First-principles data

* Cu(111) (bare) versus SiOCH, represented by methylated amorphous SiO2 with 2.8 Si–CH3 and 1.4 OH per nm², initial uptake of RuO4 after the inhibitor aniline (100 Pa; a full layer wherever it stays), precursor pressure of 10 Pa: transition-state theory on r2SCAN+rVV10 (no better than guessing on published processes) (remark: this method missed its lab check on sticking probabilities; first steps on ideal surfaces, not a film's selectivity; one patch of a glass that a learned potential made; the slab may have a lower form; this approach missed its lab check on selectivity; uptake on Cu(111) may be too low; uptake on SiOCH is rough) log10 of the uptake rate ratio of Cu(111) to SiOCH at 150 °C 7.7, log10 of the uptake rate ratio of Cu(111) to SiOCH at 250 °C 6.2, log10 of the uptake rate ratio of Cu(111) to SiOCH at 350 °C 10.2